* HfZr3S8 in Pm: r²SCAN+D3(BJ) hole mass (harmonic mean over directions) 0.820 m_e, highest zone-centre vibration of the computed cell 351.2 cm⁻¹, energy of mixing from HfS2 and ZrS2 in the R-3m structure 0.562 meV/atom
* barium dititanate in Pmmn: AM05+U hole mass (harmonic mean over directions) 2.085 m_e
* B2NP in P-4m2: LAK hole mass (harmonic mean over directions) 0.290 m_e
* BaPb2Te3 in P-3m1: revTPSS hole mass (harmonic mean over directions) 0.333 m_e
* K2Li2HfTe4 in C222: GGA-PBEsol hole mass (harmonic mean over directions) 0.590 m_e, shear modulus (Hill average) 6.26 GPa, Young's modulus (Hill average) 16.39 GPa, Poisson's ratio (Hill average) 0.310, longitudinal speed of sound in a polycrystal 2.280 km/s
* KIn4I5 in I4/m: DFT-LDA hole mass (harmonic mean over directions) 0.382 m_e
* Sr5Se4Te in I4/m: r2SCAN meta-GGA hole mass (harmonic mean over directions) 0.458 m_e
* BaMgSF2 in P4mm: r2SCAN meta-GGA (remark: doubtful) hole mass (harmonic mean over directions) 0.810 m_e
* Mg2Cd3S3Se2 in R3m: r²SCAN+rVV10 hole mass (harmonic mean over directions) 0.425 m_e
* CdMgZn3STe4 in Cm: DFT-LDA hole mass (harmonic mean over directions) 0.207 m_e
* CsAlSbH in R3m: AK13 (remark: doubtful) hole mass (harmonic mean over directions) 0.322 m_e
* MgZnHfO4 in Imma: AK13 (remark: doubtful) hole mass (harmonic mean over directions) 1.643 m_e
* AgCd2GaTe4 in Pmn21: r²SCAN+D4 hole mass (harmonic mean over directions) 0.241 m_e
* GaAlS3 in Cc: r2SCAN meta-GGA hole mass (harmonic mean over directions) 1.433 m_e
* PbSnSSe in Cm: GGA-PBEsol hole mass (harmonic mean over directions) 0.188 m_e, shear modulus (Hill average) 18.53 GPa, Young's modulus (Hill average) 47.27 GPa, Poisson's ratio (Hill average) 0.275, longitudinal speed of sound in a polycrystal 2.903 km/s
* Cu2InAlS4 in I-42m: GGA-PBEsol hole mass (harmonic mean over directions) 0.355 m_e, shear modulus (Hill average) 30.70 GPa, Young's modulus (Hill average) 82.09 GPa, elastic constant C11 109.5 GPa, elastic constant C12 74.95 GPa
* B2Al2NAs2P in P1: HISS hole mass (harmonic mean over directions) 0.319 m_e, energy of mixing from B2Al2NP3 and B2Al2NAs3 in the C2 structure -8.958 meV/atom
* CdBe5S4Te2 in P3m1: TASK hole mass (harmonic mean over directions) 0.361 m_e
* CaAgSeCl in R-3m: LDA (VWN) hole mass (harmonic mean over directions) 0.654 m_e
* Na3ClBr2 in P-3m1: DFT-LDA hole mass (harmonic mean over directions) 0.978 m_e, shear modulus (Hill average) 14.84 GPa, Young's modulus (Hill average) 37.79 GPa, elastic constant C11 46.82 GPa, elastic constant C12 16.19 GPa
* Cs3La3TeS5 in Cm: r2SCAN meta-GGA (remark: doubtful) hole mass (harmonic mean over directions) 1.505 m_e
* Na2AcYTeS3 in Pm: r2SCAN meta-GGA (remark: doubtful) hole mass (harmonic mean over directions) 0.639 m_e
* Ca4SrO5 in I4/m: AM05 (remark: doubtful) hole mass (harmonic mean over directions) 0.841 m_e
* LiInSeTe in R3m: vdW-DF-C09 hole mass (harmonic mean over directions) 0.388 m_e
* ScYAl2N4 in P2/m: GGA-PBEsol hole mass (harmonic mean over directions) 0.459 m_e, shear modulus (Hill average) 128.9 GPa, Young's modulus (Hill average) 322.0 GPa, Poisson's ratio (Hill average) 0.249, longitudinal speed of sound in a polycrystal 8.964 km/s
* RbZnP in P-6m2: TASK (remark: doubtful) hole mass (harmonic mean over directions) 0.272 m_e
* AuNO3 in R-3c: GGA-PBEsol hole mass (harmonic mean over directions) 1.450 m_e
* magnesium tin nitride in I41/amd: r2SCAN meta-GGA (remark: doubtful) hole mass (harmonic mean over directions) 0.879 m_e
* cesium tellurate in I4/mmm: GGA-PBEsol hole mass (harmonic mean over directions) 1.615 m_e, shear modulus (Hill average) 30.13 GPa, Young's modulus (Hill average) 72.88 GPa, elastic constant C11 150.5 GPa, elastic constant C12 26.14 GPa, elastic constant C13 19.35 GPa
* ZnAl2HfN4 in I-42m: GGA-PBEsol (remark: doubtful) hole mass (harmonic mean over directions) 2.097 m_e
* SbInO3 in Pnma: HLE16 hole mass (harmonic mean over directions) 2.568 m_e
* Zn4Sb2IBr in I-4: r2SCAN meta-GGA hole mass (harmonic mean over directions) 0.630 m_e